Q: What does r2SCAN give for GdPaO<sub>4</sub> (No. 166)?
A: The electron density of states mass is 6.5 m_e, the effective density of conduction states at 300 K is 4.1e+20 per cm³, the distance to the next conduction band of its spin is 0.00 eV, the hole mass is 4.6 m_e, the hole density of states mass is 7.7 m_e and the effective density of valence states at 300 K is 5.4e+20 per cm³.

Task: estimate the r2SCAN result for HfZr<sub>4</sub>N (No. 15).
Answer: interband ε2 (3 eV) 13 and interband ε2 (5 eV) 7.7